Simulation summary

Q: What does r2SCAN meta-GGA give for Cu3Au-type MnNi₃?
A: The crystal density is 8.59 g/cc, the cohesive energy Ec is 4.50 eV per atom and the density of states at the Fermi level is 0.44 per eV per atom.

Task: estimate the r2SCAN+U result for FeAl₃O₆ in #155.
Answer: crystal density 4.33 g/cc

Task: estimate the r2SCAN meta-GGA result for Ca₃Ni₁₁B₄ in #191.
Answer: crystal density 6.33 g/cc, E_hull (compound itself excluded from the hull) 20 meV atom⁻¹, cohesive energy Ec 4.87 eV per atom and density of states at the Fermi level 0.46 per eV per atom

Q: What does r2SCAN meta-GGA give for NaCu₄S₄ in #164?
A: The crystal density is 4.46 g/cc, the E_hull (compound itself excluded from the hull) is 8 meV atom⁻¹, the cohesive energy Ec is 3.64 eV per atom and the density of states at the Fermi level is 0.24 per eV per atom.

Q: What does r2SCAN meta-GGA give for K₃Ba(C₂)(CN)₃ in #38?
A: The crystal density is 2.16 g/cc, the E_hull (compound itself excluded from the hull) is 204 meV atom⁻¹ and the cohesive energy Ec is 5.00 eV per atom.

Q: What does r2SCAN+rVV10 give for Zn(OH)2·H2O in Pc?
A: The crystal density is 3.19 g/cc, the E_hull (compound itself excluded from the hull) is 30 meV atom⁻¹ and the cohesive energy Ec is 3.63 eV per atom.

Q: What does r2SCAN+rVV10 give for NbI₄ (niobium tetraiodide) in #9?
A: The crystal density is 5.59 g/cc, the E_hull (compound itself excluded from the hull) is 41 meV atom⁻¹ and the cohesive energy Ec is 3.05 eV per atom.
In the lab, NbI4 (Cmc21) shows a density of 5.6 g/cm³.

Q: What does r2SCAN meta-GGA give for Li₂ZnO₂ in #122?
A: The crystal density is 3.60 g/cc and the cohesive energy Ec is 3.83 eV per atom.

Q: What does r2SCAN meta-GGA give for Y₉Cu in #123?
A: The crystal density is 4.64 g/cc, the E_hull (compound itself excluded from the hull) is 62 meV atom⁻¹, the cohesive energy Ec is 4.08 eV per atom and the density of states at the Fermi level is 0.86 per eV per atom.

Q: What does r2SCAN meta-GGA give for CeCo₁₂B₆ in #166?
A: The crystal density is 8.11 g/cc, the E_hull (compound itself excluded from the hull) is -8 meV atom⁻¹, the cohesive energy Ec is 5.40 eV per atom and the density of states at the Fermi level is 0.47 per eV per atom.

Task: estimate the r2SCAN meta-GGA result for FeMoO₃(AsO₄) in #146.
Answer: crystal density 3.43 g/cc, E_hull (compound itself excluded from the hull) 27 meV atom⁻¹ and cohesive energy Ec 4.98 eV per atom

Task: estimate the r2SCAN+rVV10 result for As2SeS in P1.
Answer: crystal density 4.23 g/cc, E_hull (compound itself excluded from the hull) 54 meV atom⁻¹ and cohesive energy Ec 3.06 eV per atom

Task: estimate the r2SCAN meta-GGA result for BaV(BO₃)₂ in #148.
Answer: crystal density 4.31 g/cc, E_hull (compound itself excluded from the hull) 46 meV atom⁻¹ and cohesive energy Ec 6.43 eV per atom

Q: What does r2SCAN+rVV10 give for Tl4GeTe3 in I4/mcm?
A: The crystal density is 8.69 g/cc, the E_hull (compound itself excluded from the hull) is 75 meV atom⁻¹, the cohesive energy Ec is 2.84 eV per atom and the density of states at the Fermi level is 0.01 per eV per atom.

Q: What does r2SCAN+rVV10 give for Cs4AsI in Pmc21?
A: The crystal density is 4.16 g/cc and the cohesive energy Ec is 2.14 eV per atom.

Task: estimate the r2SCAN+U result for CrVO₅ in #85.
Answer: crystal density 3.45 g/cc and E_hull (compound itself excluded from the hull) 29 meV atom⁻¹